Computed values

We ran r²SCAN+rVV10 on a Ti adatom on Pt(111) (remark: the program warned about an electronic state) and found that its closest Pt separation at the diffusion saddle point (lowest-barrier hop) is 2.27 Å, its height above the topmost atom of the clean surface at the saddle point of the lowest-barrier hop is 1.63 Å, its QTAIM (Bader) charge at the saddle point of the lowest-barrier hop is 1.46 e and its Hirshfeld spin moment (absolute value) of the diffusing adatom at the top of the lowest hopping barrier is 0.00 μ_B.